Calculated properties

harmonic transition-state theory on rev-vdW-DF2 run on step in which adsorbed Ta(CH3)3Cl2 and adsorbed AlH2 react to give adsorbed Ta(CH3)3Cl and adsorbed AlH2Cl on Al-terminated Al3Ta(110) (remark: this method missed its lab check on barriers; an adsorbed state has a lower form, perhaps behind a barrier; the path may rise further; only an estimate, as no saddle converged) finished: 200 °C forward rate constant per site at unit coverages, log10(k/s⁻¹) = 9.6, 300 °C forward rate constant per site at unit coverages, log10(k/s⁻¹) = 9.8, 400 °C forward rate constant per site at unit coverages, log10(k/s⁻¹) = 10.0
harmonic transition-state theory on RPBE//rev-vdW-DF2 run on the reaction O2* → 2 O* on Rh(111) precovered with 1.3 (Cp) per nm², 1.57 nm² cell finished: log10 of the forward rate constant in s⁻¹ at 200 °C = 11.7, log10 of the forward rate constant in s⁻¹ at 300 °C = 11.9, log10 of the forward rate constant in s⁻¹ at 400 °C = 12.1, log10(k_rev/s⁻¹) at 300 °C, per site at unit coverages = -8.8
harmonic transition-state theory on rev-vdW-DF2 run on reaction Co(CH3CH(CH2)NC(CH3)NCH(CH3)CH3)(iPr-amd)* → Co(iPr-amd)* + CH3CH(CH2)NC(CH3)NCH(CH3)CH3* on Co/Si-terminated CoSi(100), iPr-amd: N,N'-diisopropylacetamidinate (remark: this method missed its lab check on barriers; the barrier may be far too high, as the path may not begin at the reactant's lowest pose; an earlier saddle may be higher; no saddle was found on the path) finished: log10 of the forward rate constant in s⁻¹ at 200 °C = 5.2, log10 of the forward rate constant in s⁻¹ at 300 °C = 6.8, log10 of the forward rate constant in s⁻¹ at 400 °C = 8.0, log10(k_rev/s⁻¹) at 300 °C, per site at unit coverages = -0.2
harmonic transition-state theory on r2SCAN+rVV10//rev-vdW-DF2 run on conversion of the ring species cyclo[CH2CH2CH2CHCH]* to cyclo[CH2CH2CHCHCH]* with release of H* onto Mo(110) (remark: the same calculation in rev-vdW-DF2 missed its lab check on barriers) finished: log10 of the forward rate constant in s⁻¹ at 200 °C = 10.8, log10 of the forward rate constant in s⁻¹ at 300 °C = 11.2, log10 of the forward rate constant in s⁻¹ at 400 °C = 11.4, log10(k_rev/s⁻¹) at 300 °C, per site at unit coverages = 6.9, reactive sticking coefficient at 300 °C (log10) = 0.0
harmonic transition-state theory on r2SCAN+rVV10//rev-vdW-DF2 run on the reaction IrH(PF3)4* → IrH(PF3)3* + PF3* on Al/Ir-terminated IrAl(110) (remark: the same calculation in rev-vdW-DF2 missed its lab check on barriers; a lower path, on which other bonds change too, may exist) finished: log10 of the forward rate constant in s⁻¹ at 200 °C = 4.6, log10 of the forward rate constant in s⁻¹ at 300 °C = 5.9, log10 of the forward rate constant in s⁻¹ at 400 °C = 6.8, log10(k_rev/s⁻¹) at 300 °C, per site at unit coverages = -26.8, reactive sticking coefficient at 300 °C (log10) = -6.1
harmonic transition-state theory on RPBE//rev-vdW-DF2 run on surface reaction CH2CH* → C2H2* + H* on the Si-terminated IrSi(011) surface (axes b < a < c) finished: log10 of the forward rate constant in s⁻¹ at 200 °C = 1.7, log10 of the forward rate constant in s⁻¹ at 300 °C = 3.7, log10 of the forward rate constant in s⁻¹ at 400 °C = 5.1, log10(k_rev/s⁻¹) at 300 °C, per site at unit coverages = 5.7
harmonic transition-state theory on rev-vdW-DF2 run on reaction Ta(N(CH3)2)2(NH3)* → Ta(N(CH3)2)(NH3)* + N(CH3)2* on N-terminated ε-TaN(10-11) (remark: this method missed its lab check on barriers; close to its periodic image, so may depend on the cell's size) finished: log10 of the forward rate constant in s⁻¹ at 200 °C = 5.2, log10 of the forward rate constant in s⁻¹ at 300 °C = 6.7, log10 of the forward rate constant in s⁻¹ at 400 °C = 7.8, log10(k_rev/s⁻¹) at 300 °C, per site at unit coverages = 4.1
harmonic transition-state theory on rev-vdW-DF2 run on SiCl2CH3* → SiClCH3* + Cl* on Ni/Si-terminated NiSi(111) (remark: this method missed its lab check on barriers) finished: log10 of the forward rate constant in s⁻¹ at 200 °C = 10.4, log10 of the forward rate constant in s⁻¹ at 300 °C = 10.8, log10 of the forward rate constant in s⁻¹ at 400 °C = 11.1, log10(k_rev/s⁻¹) at 300 °C, per site at unit coverages = 6.1
harmonic transition-state theory on r2SCAN+rVV10//rev-vdW-DF2 run on MoO(NH2)Cl3* → MoO(NH)Cl3* + H* on the Mo/N-terminated β-Mo2N(001) surface (remark: the same calculation in rev-vdW-DF2 missed its lab check on barriers) finished: log10 of the forward rate constant in s⁻¹ at 200 °C = -2.7, log10 of the forward rate constant in s⁻¹ at 300 °C = 0.1, log10 of the forward rate constant in s⁻¹ at 400 °C = 2.1, log10(k_rev/s⁻¹) at 300 °C, per site at unit coverages = 0.6
harmonic transition-state theory on r2SCAN+rVV10//rev-vdW-DF2 run on Ru(C6H6)(a) → Ru(a) + C6H6(a) on the (10-15) face of ruthenium (remark: the same calculation in rev-vdW-DF2 missed its lab check on barriers) finished: log10 of the forward rate constant in s⁻¹ at 200 °C = 3.7, log10 of the forward rate constant in s⁻¹ at 300 °C = 5.2, log10 of the forward rate constant in s⁻¹ at 400 °C = 6.3, log10(k_rev/s⁻¹) at 300 °C, per site at unit coverages = 6.7
harmonic transition-state theory on rev-vdW-DF2 run on surface reaction MoO2Br(a) → MoO2(a) + Br(a) on the Si termination of hexagonal MoSi2(10-11) (remark: this method missed its lab check on barriers) finished: log10 of the forward rate constant in s⁻¹ at 200 °C = 6.1, log10 of the forward rate constant in s⁻¹ at 300 °C = 7.2, log10 of the forward rate constant in s⁻¹ at 400 °C = 7.9
harmonic transition-state theory on rev-vdW-DF2 run on reaction Al(N(CH3)2)2(iPr-amd)* → Al(N(CH3)2)2* + iPr-amd* on Al/Ni-terminated NiAl(110), iPr-amd: N,N'-diisopropylacetamidinate (remark: this method missed its lab check on barriers; the barrier may be too low, as DFT didn't follow the whole path) finished: log10 of the forward rate constant in s⁻¹ at 200 °C = 6.0, log10 of the forward rate constant in s⁻¹ at 300 °C = 7.1, log10 of the forward rate constant in s⁻¹ at 400 °C = 7.8, log10(k_rev/s⁻¹) at 300 °C, per site at unit coverages = 5.1, reactive sticking coefficient at 300 °C (log10) = 0.0